{"formula": "Ba4AsBr5", "sg": "Immm", "xc": "mTASK", "effective mass of electrons [m0]": 0.59}
{"formula": "MgGe4Se5", "sg": "C2/m", "xc": "HSE06", "cell volume per atom [Å³/atom]": 22.1}
{"formula": "tetragonal MgAg2SnS4", "sg": "No. 82", "xc": "BEEF-vdW", "harmonic mean of the directional hole effective masses [m0]": 0.548}
{"formula": "KRhO2", "sg": "R-3m", "xc": "PBEsol", "cell volume per atom [Å³/atom]": 12.4}